First-principles data

With ωB97M-V//ωB97X-D3(BJ), we obtain for gaseous YI (name: yttrium monoiodide) (remark: not checked against measurements; probably a little low, as the bonds to iodine come out too short) a vertical electron affinity of 0.55 eV and a first VDE of the corresponding monoanion of 0.77 eV.
Calculations on RuH2(PF3)4* dissociation into RuH2(PF3)3* and PF3* on Ru(0001) with 5.7 preadsorbed CO per nm² (supercell area of 1.59 nm²) with r2SCAN+rVV10//rev-vdW-DF2 (remark: this method puts whole depositions too far uphill; it may split as it lands) yield a Δ_rE for separately adsorbed species of -1.61 eV.
With PBEsol, we obtain for the band of the antisymmetric Mo-Cl stretch of Cl bonded to Mo (one mode per cell) at the reacting site after the step O-MoCl4* + NH3 → O-MoCl3(NH2)* + HCl (earlier: MoCl5 binds at O-H and loses Cl as HCl) on α-cristobalite SiO2(101) surface with 4.9 single silanol groups per nm² (1.6 nm² surface cell) (remark: the product may have lower forms) a mean bond distance of the stretching bonds of 2.265 Å.
With HSE06 on r2SCAN geometries, we obtain for a Zn atom (bonded to 4 O; 2.79 Å from the defect) at interstitial H (charge +1; as a hydroxyl; nearest metals Zn at 2.5 Å, In at 2.6 Å, Ga at 2.6 Å, Zn at 2.6 Å and Zn at 2.8 Å) in amorphous InGaZnO4 with a low mass density of 4.75 g cm⁻³ (remark: such values missed their lab check; a learned potential made the glass; includes a lasting rearrangement of the glass; the sign means little, as η is near 1) a ⁶⁷Zn quadrupolar coupling constant C_Q of -35.9 MHz.
With HSE06, we obtain for N at an interstitial site in a stack of orthorhombic Hf0.5Zr0.5O2 between two W(001) contacts (N = 7.5×10¹³ cm⁻², 1.5 Å from the electrode's outermost plane at interface 1) (remark: one site in one model; another form of the defect shifts it differently; only its sign was checked against measurements) an electron injection barrier shift (positive = EWF increase) of -0.11 eV.
With r2SCAN ΔSCF, we obtain for substitutional Se complexed with substitutional Ge (Se_Si–Ge_Si) in Si-I (charge +2, atom: Se with 3 Si at 2.49 Å and 1 Ge at 2.62 Å, part of the defect) (remark: such values missed their lab check, which had only other elements; one k-point can split like atoms by about 0.3 eV) a Se 3d BE shift due to initial-state effects, relative to the Se-on-Si defect at q = 0 of 1.13 eV.
With rev-vdW-DF2, we obtain for the band of the Al-O stretch of OH bonded to two Al (one mode per cell) at the reacting site after the step O-H* + MoCl5 → O-MoCl4* + HCl on hydroxylated alpha-Al2O3 (0001) carrying 15.3 × 10¹⁴ bridging OH/cm² (1.4 nm² surface cell) (remark: the product may have lower forms) a mean bond distance of the stretching bonds of 1.797 Å.
With rev-vdW-DF2, we obtain for an adlayer of atomic Zn on W(110) (1.14 nm² cell) (remark: not checked against measurements) a ΔE_ads per adsorbate (mean, 0.9 nm^-2, negative = exothermic) of -1.50 eV, a ΔE_ads per adsorbate (mean, 14.1 nm^-2, negative = exothermic) of -1.88 eV, a ΔE_ads per adsorbate (mean, 17.6 nm^-2, negative = exothermic) of -1.64 eV and a ΔE_ads per adsorbate (mean, 18.4 nm^-2, negative = exothermic) of -1.60 eV.